{"formula": "Sr-Ir-Al compound Sr2IrAl2", "sg": "C2/m", "xc": "MACE-MPA-0 (machine-learned potential)", "formation enthalpy [eV/atom]": -0.4}
{"formula": "molybdenum chromium germanide (MoCr2Ge)", "sg": "Ama2", "case": "-3% biaxial strain in the (010) plane", "xc": "r2SCAN", "remark": "doubtful", "strain energy [meV atom⁻¹]": 36.09}
{"formula": "zirconium tantalum carbide (ZrTa2C3)", "sg": "I4/mmm", "xc": "r2SCAN", "unit-cell parameter a [Å]": 3.214, "unit-cell parameter c [Å]": 13.60, "theoretical density [g cm⁻³]": 11.56, "mean nearest-neighbour distance [Å]": 2.238, "shortest Ta–X distance (X in the first shell) [Å]": 2.222, "longest center-to-vertex distance in the Ta coordination polyhedron [Å]": 2.273}
{"formula": "Sr2HfSnS6", "sg": "P4mm", "xc": "SCAN", "calculated energy band gap [eV]": 0.0}
{"formula": "C2H8ClN5O", "sg": "P-1", "xc": "r²SCAN+D3(BJ)", "calculated energy band gap [eV]": 4.7}
{"formula": "Ca-Au-Ni compound CaAu3Ni2", "sg": "P6/mmm", "xc": "RPA@PBEsol", "remark": "doubtful: it includes the strain energy of another functional's geometry", "formation enthalpy [eV/atom]": -0.2}
{"formula": "PdGeS2Te", "sg": "C2/m", "xc": "revM11", "calculated Eg^dir [eV]": 6.140}
{"formula": "HfV", "sg": "Pm-3m", "case": "spins up-up-down-down", "xc": "LDA", "remark": "doubtful", "ΔE vs. the state converged from a ferromagnetic initial guess [meV per V atom]": -30.00}
{"formula": "ZnB2O4", "sg": "I4/m", "xc": "r²SCAN0", "calculated energy band gap [eV]": 6.4}
{"formula": "ordered In2SSe1.5Te0.5", "sg": "Pm", "case": "at 3 GPa", "xc": "HSE06+D3(BJ)", "calculated energy band gap [eV]": 0.4}
{"formula": "vanadium germanide (V5Ge3)", "sg": "P63/mcm", "case": "+3% biaxial strain in the (0001) plane, other dimensions held", "xc": "PBEsol", "electronic DOS in a window of about ±0.4 eV centered on the Fermi energy [states/eV per atom]": 1.002, "spin polarization near EF [%]": 4.81, "maximum local spin moment [Bohr magnetons]": 0.508, "strain energy [meV atom⁻¹]": 33.36, "average in-plane stress (tensile positive) [GPa]": 11.84}
{"formula": "GdNbSe4", "sg": "C2/c", "xc": "SevenNet-l3i5 (machine-learned potential)", "Voigt–Reuss–Hill shear modulus [GPa]": 18.18, "VRH Young's modulus [GPa]": 49.31, "Hill-averaged Poisson ratio": 0.356, "longitudinal wave speed cL in a polycrystal [km/s]": 3.647, "polycrystalline shear wave velocity [km/s]": 1.725, "elastic-constant Debye temperature TD [K]": 196.0}